Simulation summary

Crystal	Symmetry	Case	Method	Specific surface energy [J m-2]
InAlO3	Pnma	(100) surface plane	DFT (r2SCAN)	1.6
Ho3AlS6	Cmc21	(110) surface	r2SCAN+rVV10	0.8